Calculated properties

| Formula | Symmetry | System | Functional | Remark | Result |
|---|---|---|---|---|---|
| Y5SbP4 | #71 | - | SevenNet-0 (machine-learned potential) | without LO-TO splitting | highest zone-center phonon 294 cm-1 |
| Ru4Ni3PdP4 | #215 | - | SevenNet-0 (machine-learned potential) | - | volume 13.7 Å³/atom |
| EuNiGe3 | #107 | - | N12 | - | density of states within about 0.2 eV of the Fermi level 0.483 states/eV per atom; spin polarisation near the Fermi level 34.16 %; largest spin moment on one atom 6.556 μB |
| MgTi2O4 | #227 | - | r²SCAN+rVV10 | - | computed band gap 0.00 eV |
| BaP2B2O7 | #166 | - | DFT-PBEsol | - | bulk modulus 106 GPa |
| Cs6Au4BrCl | #139 | - | LDA (VWN) | - | computed smallest direct gap 1.786 eV |
| Na2Cu2ZrSe4 | #12 | - | HLE17 | doubtful: so small a gap may close between the k-points | computed band gap 0.10 eV |
| Ag2B2TeS2Se | #5 | - | PET-OMat-S (machine-learned potential) | - | bulk modulus 69 GPa |
| InGa6P7 | #44 | - | DFT-PBEsol | - | longitudinal speed of sound in a polycrystal 5.862 km/s; transverse speed of sound in a polycrystal 3.386 km/s; elastic Debye temperature 407.0 K |
| ZrTeS4 | #10 | +1.8% shear, axes [100] and [010] | HSE06+D3 | - | mean distance to the nearest neighbour 2.575 Å; shortest distance from Zr to its first shell of neighbours 2.566 Å; longest distance from Zr to its first shell of neighbours 2.572 Å |
| TiIrCdAl | #216 | - | DFT-PBEsol | without LO-TO splitting | highest zone-center phonon 269 cm-1 |
| TiZr2Se3S3 | P1 | on the lattice of HfZr2Se3S3 | MACE-MPA-0+D3(BJ) (machine-learned potential) | without LO-TO splitting | highest zone-center phonon 300 cm-1 |
| NiBi2 | #12 | +2.4% [001] uniaxial strain, lateral dimensions fixed | DFT-r2SCAN | - | mean distance to the nearest neighbour 2.680 Å; shortest distance from Bi to its first shell of neighbours 2.709 Å; longest distance from Bi to its first shell of neighbours 3.023 Å |
| ZrGa2In | #123 | - | PET-MAD-S 1.6 (machine-learned potential) | - | formation energy -0.42 eV/atom |
| Ti5Mo3 | #229 | - | r²SCAN+rVV10 | - | density of states within about 0.2 eV of the Fermi level 1.530 states/eV per atom |
| K2CaSn2S4 | #12 | - | DFT-r2SCAN | - | hole mass (harmonic mean over directions) 0.815 m_e; shear modulus (Hill average) 11.23 GPa; Young's modulus (Hill average) 28.12 GPa; Poisson's ratio (Hill average) 0.252; longitudinal speed of sound in a polycrystal 3.424 km/s |